DFT results

Within r²SCAN, cubic cesium tin bromide in Pm-3m is found to have an electron effective mass of 0.14 mₑ.